Calculated properties

r2SCAN+SOC predicts that Na₂TeO₄ (space group No. 60) has a r²SCAN energy gap with spin-orbit interaction of 2.79 eV. r2SCAN+SOC predicts that Cu₂BaTe₂ (space group No. 139) has a r²SCAN energy gap with spin-orbit interaction of 0.22 eV.